Calculated properties

PBEsol predicts that Sb substituting for Co in B2 CoAl (space group Pm-3m) (1 in 16) has a N(E) within ~0.4 eV of EF of 0.546 states/eV per atom, a spin polarization around the Fermi energy of 9.61 %, a total spin magnetic moment of the cell of 2.822 μB and a max. atomic spin moment ms of 0.249 μB.
EV93 gives a neutral Ga antisite on the Cu site in La₂Cu₂Ga (space group C2/m) (35-atom cell) a N(E) within ~0.4 eV of EF of 0.863 states/eV per atom.
HISS predicts that a substitutional Pb impurity at the Pd site in δ-Pd₂Al₃ (space group P-3m1) (3.57% Pb) has a N(E) within ~0.4 eV of EF of 0.170 states/eV per atom.
HSE06 predicts that Pd₃Ag₁₃ (space group Amm2) has a N(E) within ~0.4 eV of EF of 0.205 states/eV per atom.
AM05 predicts that a neutral Mo vacancy defect in Mo₆PtGa (space group Pm-3) (32-atom cell) has a N(E) within ~0.4 eV of EF of 0.779 states/eV per atom.
MS1 gives NbVMo₂F₁₂ (space group I4/mmm) (remark: not the ground state) a N(E) within ~0.4 eV of EF of 0.282 states/eV per atom, a spin polarization around the Fermi energy of -17.57 % and a max. atomic spin moment ms of 2.540 μB.
WC predicts that Pd₂Pb (space group Pnma) has a N(E) within ~0.4 eV of EF of 0.411 states/eV per atom.
vdW-DF2 predicts that HfTi2Ge2 (space group P4/mbm) has a N(E) within ~0.4 eV of EF of 0.760 states/eV per atom.
TPSS gives a neutral Y vacancy defect in D03 Mg₃Y (32-atom cell) a N(E) within ~0.4 eV of EF of 0.506 states/eV per atom.
r2SCAN gives Ba2NiO4 (space group I4/mmm) a N(E) within ~0.4 eV of EF of 0.927 states/eV per atom.
r2SCAN gives TiMo₂NbSe₈ (space group Pmm2) a N(E) within ~0.4 eV of EF of 0.546 states/eV per atom.
r2SCAN predicts that Ti2FePt (space group P4/mmm) has a N(E) within ~0.4 eV of EF of 0.818 states/eV per atom.
WC predicts that a substitutional Pt impurity at the Ni site (next to 12 Ni) in Ni₇Zn (space group Fm-3m) (1 in 28) has a N(E) within ~0.4 eV of EF of 1.288 states/eV per atom, a spin polarization around the Fermi energy of -43.77 % and a max. atomic spin moment ms of 0.542 μB.
SCAN gives a substitutional Pt impurity at the Ni site in ScTiNi₂ (space group P4/mmm) (25% Pt) a N(E) within ~0.4 eV of EF of 0.801 states/eV per atom.
PBEsol+SOC predicts that GdYCuO4 (space group Cmcm) has a N(E) within ~0.4 eV of EF of 0.141 states/eV per atom, a max. atomic spin moment ms of 6.727 μB and a largest magnitude of the atomic orbital moment μL of 0.018 μB.
PBEsol predicts that a substitutional Pt impurity at the Nb site in D022 NbAl₃ (space group I4/mmm) (1 in 9) has a N(E) within ~0.4 eV of EF of 0.196 states/eV per atom.